RPBE//r²SCAN+rVV10 gives the etch step CF4(g) → CF3 (on 1 Si) + F (on 1 Si) (CF4 breaking its C-F bond) on clean Si(100) p(2×2) with asymmetric dimers (periodic surface cell, 1.18 nm² in area) (remark: not checked against measurements) an E_ads before reaction (negative = bound) of 0.15 eV and a reaction energy ΔEr from the isolated reactants to the product of -2.24 eV.

r2SCAN meta-GGA gives R3m InGaZnO4 with 25% of the Zn atoms replaced by Ca (3.1×10²¹ cm⁻³) (crystal with separate Ga and Zn layers, neutral dopants in a periodic supercell, undoped r2SCAN lattice parameters, without SOC) (remark: not checked against measurements) a number of free carriers per dopant atom in the host bands of 0.00.

r²SCAN-D4//ωB97X-D3(BJ) predicts that the gas-phase ligand exchange Ru(CH3)Cp(CO)2 + AlH3 → RuH(CH3)(CO)2 + AlH2Cp (remark: not checked against measurements) has a TS enthalpy at 298 K relative to separated reactants (singlet pathway, step 1 of 2) of 35.8 kJ mol⁻¹.

transition-state theory with Eckart tunneling on ωB97M-V//ωB97X-D3(BJ) predicts that gas-phase ligand exchange between GeCl4 and Zn(C2H5)2 to form GeCl3CH2CH3 and Zn(C2H5)Cl (remark: not checked against measurements) has a log10 of the fraction of collisions leading to reaction at 100 °C (high-pressure limit) of -15.0, a log10 of the fraction of collisions leading to reaction at 200 °C (high-pressure limit) of -13.1, a log10 of the fraction of collisions leading to reaction at 300 °C (high-pressure limit) of -11.9 and a log10 of the fraction of collisions leading to reaction at 400 °C (high-pressure limit) of -11.0.

HISS gives the F_O defect in a-In-Ga-Zn-O with a cation ratio of In:Ga:Zn = 1:3:2 (first shell of the O site before the defect is introduced: Ga at 1.87 Å, In at 2.07 and 2.07 Å) (remark: a learned potential made the glass; not checked against measurements; one site in one model; the ion has left its site, so it's more like an interstitial near a neutral vacancy) a transition level (+/-) below Ec of 0.02 eV.

r2SCAN meta-GGA gives oxygen-deficient ferroelectric o-phase Hf0.5Zr0.5O2 (Pca2_1), uncompensated, O-site vacancy fraction 1.56% ((001)-oriented film, ε = +2% (biaxial), one Hf16Zr16O63 special quasirandom structure, monodomain, x1 along the long cell axis, x3 along P referenced to fluorite) (remark: not checked against measurements) a stiffness matrix element C11 of 233 GPa, a stiffness matrix element C22 of 363 GPa, a stiffness matrix element C33 of 342 GPa, a stiffness matrix element C23 of 104 GPa, a stiffness matrix element C13 of 60 GPa and a stiffness matrix element C12 of 68 GPa.

PBE0-D3(BJ)//ωB97X-D3(BJ) predicts that the gas-phase dissociative ionization e⁻ + Ni(MeCp)(OH) → Ni(OH)⁺ + MeCp + 2 e⁻ (remark: not checked against measurements) has a thermochemical threshold at 0 K of 11.72 eV.

harmonic transition-state theory on optB88-vdW//rev-vdW-DF2 predicts that the reaction SiCl2CH3* → CH3* + SiCl2* on Ir(111) (remark: the same calculation in rev-vdW-DF2 missed its lab check on barriers) has a log10 of the forward rate constant in s⁻¹ at 200 °C of 4.5, a log10 of the forward rate constant in s⁻¹ at 300 °C of 5.8, a log10 of the forward rate constant in s⁻¹ at 400 °C of 6.8 and a base-10 logarithm of the per-site reverse rate constant in s⁻¹ at 300 °C and unit coverages of 4.3.

ωB97M-V//r²SCAN+rVV10 predicts that (cyclopentadienyl)tris(dimethylamido)hafnium adsorbed on amorphous Si2N2O slab bearing NH2 (1.7 nm⁻²), OH (3.4 nm⁻²) and NH (3.4 nm⁻²) (1.18 nm² of surface per supercell) (remark: not checked against measurements; one patch of a glass that a learned potential made; the slab has a lower form) has an energy change on adsorption of the intact molecule (negative if bound) of -1.03 eV.

DFT-LDA predicts that Mg-Hf co-doped wurtzite AlN with 16.7% Mg and 16.7% Hf on the cation sites ((0001) thin film under -2% biaxial strain, one quasirandom Al32Mg8Hf8N48 supercell) (remark: the same calculation in r2SCAN+rVV10 missed its lab check) has an εxx^∞ (x ⊥ c) of 5.14 and an optical dielectric constant along the c-axis of 5.41.

GGA-PBEsol predicts that t-phase ZrO2 (P42/nmc) with 3.12% Sr (cation-site basis) and 1.56% compensating O vacancies (O-site basis) (epitaxial constraint: polar phase (001), biaxial strain +1%, orientation of lowest energy for this phase, 1 SQS, Zr31SrO63) (remark: the same calculation in r2SCAN+rVV10 missed its lab check; the tetragonal cell is distorted, and is tetragonal only on average; linear only in small fields; functionals disagree widely) has an average clamped static dielectric constant of 99.3, a static permittivity normal to the film at fixed strain, with its fourfold axis in the film's plane of 48.5, a lowest principal low-frequency permittivity at constant strain, electronic plus ionic of 21.0, an intermediate principal clamped static permittivity ε^S of 47.9 and a largest principal static dielectric constant at fixed strain of 229.1.

B2GP-PLYP-D3(BJ)//ωB97X-D3(BJ) gives the gas-phase dissociative electron attachment e⁻ + SiMe(CF3) → Si(CF3)⁻ + CH3 (remark: not checked against measurements) a thermochemical threshold at 0 K of 1.37 eV.

ωB97M-V/SMD//B3LYP-D4 with 12 explicit outer waters predicts that [Au(H2O)4]³⁺(aq) + C2H8N2(aq) ⇌ [Au(C2H8N2)(H2O)2]³⁺(aq) + 2 H2O (ligand, in any protonation state: ethylenediamine) (remark: this method missed its lab check; the method's mean absolute error on like measurements is 1.8 log units; a structure keeps a stray imaginary mode) has a log10 of the stability constant at 25 °C of 31.8 and a standard reaction free energy ΔG° at 25 °C of -181.5 kJ mol⁻¹.

r²SCAN+rVV10 on rev-vdW-DF2 geometries gives an ordered monolayer of the thiol C2H6S (R-SH → RS* + H*, R = ethyl, H* on a surface anion) on adsorbate-free Cu2O(111) (4.84 molecules/nm², 3 per cell) (remark: not checked against measurements; a non-stoichiometric surface may be more stable; the molecules pull a cation off the surface, and may etch it) a reaction energy per molecule relative to the uncoated surface and gas-phase molecules (negative = favorable) of -1.94 eV.

r2SCAN meta-GGA gives Mg-Ta co-doped wurtzite GaN with 4.17% Mg and 2.08% Ta on the cation sites (fully relaxed, single Ga45Mg2TaN48 SQS, single domain) (remark: not checked against measurements) an e33 piezoelectric coefficient of 0.79 C/m2, an e31 piezoelectric coefficient of -0.40 C/m2, an e15 piezoelectric coefficient of -0.27 C/m2 and a substrate-clamped piezoelectric coefficient (e31,f) of -0.61 C/m2.

r²SCAN+rVV10 predicts that diffusion of the Al self-interstitial along the coincidence interface of Al-terminated θ-CuAl2(001) with two sheets of graphene (supercell with 3:20 surface unit cells, rotation angle 15°, in-plane strains in graphene of 3.5% and -0.4%) (remark: the same calculation in r2SCAN missed its lab check; an idealized interface; the defect's lowest form includes an antisite, and might come apart) has an energy of the defect at the boundary minus that of the same defect in bulk CuAl2 of -0.51 eV.

ωB97M-V//ωB97X-D3(BJ) gives the fragmentation of gaseous Re(OH)3 into Re(OH)2 and OH⁻ upon electron capture (remark: not checked against measurements; includes a large, rough spin-orbit shift; a ground state's spin is unsure) a thermochemical threshold at 0 K of 2.27 eV.

r2SCAN meta-GGA gives an In DB (neighbors: 2 P, 1 O) near the Al2O3/InP(001) interface (In-terminated InP) (0.4 Å into the InP from interface 2, the lower cation-terminated (001) face of InP against Al2O3, total charge 0, reaction: In-H → bare In + H in a nearby bond) (remark: one path at one site in one model; the bonds that change differ from those named; not checked against measurements) an Ea,fwd of 1.20 eV.

r²SCAN-D4//ωB97X-D3(BJ) gives gaseous Re(OH)3 (name: trihydroxorhenium) (remark: not checked against measurements) a VIE of 7.59 eV, an electron affinity at the fixed neutral geometry of 0.28 eV, an adiabatic EA of 0.44 eV and a vertical detachment energy (VDE) of the anion of 1.45 eV.

binary-encounter-Bethe (BEB) theory on Hartree-Fock orbitals with an ωB97M-V threshold gives gaseous ZnCl(OiPr) (name: chloro(isopropoxo)zinc) (remark: not checked against measurements) a total ionisation cross section σ_ion for 70 eV electrons of 14.6 Å², a total ionisation cross section σ_ion for 100 eV electrons of 14.5 Å², a total ionisation cross section σ_ion for 200 eV electrons of 12.0 Å², a total ionisation cross section σ_ion for 500 eV electrons of 7.43 Å² and a total ionisation cross section σ_ion for 1000 eV electrons of 4.64 Å².

r²SCAN-D4/SMD//B3LYP-D4 with no outer waters gives the aqueous conversion of [Sn(C6H4O2)(H2O)2] (distorted seesaw, singlet, ligand bound by 2 phenolic O) to [Sn(C6H4O2)] (bent, singlet, ligand bound by 2 phenolic O) (balanced by liquid water; ligand, in any protonation state: catecholate) (remark: not checked against measurements) a standard-state Gibbs free energy change (25 °C) of 13.2 kJ mol⁻¹.

r²SCAN+rVV10 predicts that the planar-constrained layered hexagonal phase of AlN with 2.08% of the cations replaced by Mg and 2.08% of the anions by O (relaxed lattice parameters and positions (zero stress), one Al47MgN47O SQS, no configurational averaging) has a mean net Bader charge of Al of 2.53 e, a mean net Bader charge of Mg of 1.71 e, a mean net Bader charge of N of -2.53 e and a mean net Bader charge of O of -1.79 e.

LDA on r²SCAN+rVV10 geometries gives a Pca2_1 Hf0.5Zr0.5O2 (111) slab in vacuum (5 cation layers) (P along c, Hf and Zr ordered on alternate planes, adsorption of 1 × (F⁻ on the positive side, H⁺ on the negative side) per 45 Å²) (remark: not checked against measurements; sensitive to the arrangement of H) an electron potential energy in vacuum outside the positive polar surface minus that outside the negative one of 1.14 eV.

LC-ωPBE-D3(BJ)/SMD//B3LYP-D4 gives the aqueous H2O2 + Sn(OH)2(CH3)(OSn(OH)3) reaction that gives Sn(OH)3(OOH) + Sn(OH)3(CH3) (undissociated solutes at 1 mol L⁻¹ in pure water, no explicit solvent molecules) (remark: checked against only a few measurements) a Gibbs free energy of reaction at 25 °C of 16.1 kJ mol⁻¹.

PBEsol + transition-state theory with r²SCAN vibrations predicts that Pd2Si (palladium silicide) (#189) (Pd excess of 0.2 at.%) (remark: the same calculation in r2SCAN missed its lab check on diffusion in compounds; the vibrations may not be converged with the k-points; a lower path may exist; may not be converged with the cell's size; the crystal distorts easily, so it may depend on the cell; may be far off, as the crystal is nearly unstable) has a common logarithm of the basal-plane net-transport diffusivity (not the tracer value) of silicon in cm²/s at 100 °C of -37.8, a common logarithm of the basal-plane net-transport diffusivity (not the tracer value) of silicon in cm²/s at 300 °C of -26.4 and a common logarithm of the basal-plane net-transport diffusivity (not the tracer value) of silicon in cm²/s at 400 °C of -23.3.

r²SCAN+rVV10 gives polar orthorhombic (Pca21) HfO2 with La on 6.25% of the cation sites, Gd on 6.25% of the cation sites and compensating vacancies on 3.12% of the O sites (stress-free, one quasi-random Hf28La2Gd2O62 cell, uniform polarization reversal with the polar and spacer layers swapping roles) (remark: includes an atom's hop to another site; 4f levels left out) a V/N_cation at the transition state of 34.34 Å^3 and a calculated VBM–CBM gap (at the transition state) of 4.47 eV.

HSE06 hybrid DFT gives a native C interstitial (C_{i}) in cubic diamond (carbon) (minimum-energy configuration at every charge state) a lowest principal value of the force dipole tensor at defect charge q = -1, Fermi level at the top of the valence band (positive when it dilates the crystal) of 7.2 eV, an elastic dipole tensor, middle principal component, q = -1, EF at VBM, positive if the defect expands the lattice of 22.2 eV and a maximum eigenvalue of the elastic dipole tensor Pij for q = -1 and EF = E_VBM (positive = expansive) of 64.8 eV.

r2SCAN meta-GGA predicts that C bound to the Si vacancy in TiSi (titanium monosilicide) (#62) (C with 7 Ti and 2 Si neighbors) (remark: not checked against measurements) has a binding energy of interstitial carbon to the vacancy excluding ZPE (positive for attraction) of 2.46 eV and an interstitial C–vacancy binding energy including zero-point energy (positive = attractive) of 2.52 eV.

ωB97X-D3(BJ) gives gaseous AsH (name: arsenic monohydride) a Hirshfeld charge on As of 0.03 e, a Hirshfeld charge on H of -0.03 e, a Hirshfeld spin population ρ_spin(As) of 1.94 and a Hirshfeld spin population ρ_spin(H) of 0.06.

RPBE gives SiH4 adsorbed on bare IrO2(110) (coverage 0.83 per nm², intact) (remark: the same calculation in r2SCAN+rVV10 missed its lab check; the thin slab distorts; at best metastable, as a reacted form is lower in r2SCAN+rVV10) an adsorption energy, defined as E(adsorbate/surface) − E(surface) − E(free adsorbate) of -0.72 eV.

LC-ωPBE-D3(BJ)/SMD//B3LYP-D4 predicts that the aqueous Si(NH2)3-NHSi(CH3)3 + H3PO4 reaction (Si–N cleavage, SiCN cluster model) (extra explicit waters: 3, etchant: 1 M, mechanism: associative) (remark: this method missed its lab check) has a Gibbs free energy change ΔG from the free reactants to the 7th intermediate (adduct) at 25 °C of -117.6 kJ mol⁻¹, a Gibbs energy of the eighth transition state relative to the separated reactants (H transfer, 25 °C) of -81.0 kJ/mol, a Gibbs energy of the eighth intermediate relative to the separated reactants (adduct, 25 °C) of -89.3 kJ/mol, a Gibbs energy of the ninth transition state relative to the separated reactants (Si-N breaks, 25 °C) of -61.8 kJ/mol and a G_rel of the product complex (25 °C, reference: infinitely separated reactants) of -126.3 kJ mol⁻¹.

ωB97M-V//ωB97X-D3(BJ) gives gaseous AlMe(SiMe3) (name: methyl(trimethylsilyl)aluminium) an Al 3p character of the orbital vacated on vertical ionization of 51 %, an Al 3s character of the orbital vacated on vertical ionization of 17 %, a Si 3p character of the orbital vacated on vertical ionization of 9 %, a C 2p character of the orbital vacated on vertical ionization of 8 %, a H 1s character of the orbital vacated on vertical ionization of 4 % and a weight of the vertical-ionisation hole orbital outside the span of the occupied free-atom shells of 7 %.